MoP (P-6m2, hexagonal), Os interstitial; r²SCAN; QTAIM atomic charge q(Os): -0.85 e; magnetic moment on the Os atom: 0 μ_B; Ω<sub>rel</sub>: 23.5 Å^3; nearest Os–P separation: 2.15 Å; nearest Os–Mo separation: 2.62 Å
TiC (Fm-3m, cubic), Os-on-C substitution; r²SCAN; QTAIM atomic charge q(Os): -0.78 e; magnetic moment on the Os atom: 0 μ_B; Ω<sub>rel</sub>: 16.7 Å^3; nearest Os–Ti separation: 2.23 Å; nearest Os–C separation: 2.29 Å
HfC (Fm-3m, cubic), vacancy-mediated Os diffusion, occupying the C lattice site, associated with a missing C atom; r²SCAN; QTAIM (Bader) net atomic charge of Os at the saddle point: -1.14 e; magnetic moment of Os at the transition state: 0 μ_B; V<sub>rel</sub> (saddle point): 22.9 Å^3; shortest Os–C separation in the transition-state geometry: 1.97 Å; shortest Os–Hf separation in the transition-state geometry: 2.47 Å
WC (P-6m2), Os migration by the interstitial mechanism; r²SCAN; osmium Bader net charge in the minimum-energy state: -0.36 e; μ(Os) in the lowest-energy state: 0 μ_B; defect relaxation volume in the ground state: 24.2 Å^3; closest Os-C contact in the lowest-energy structure: 1.84 Å; closest Os-W contact in the lowest-energy structure: 2.34 Å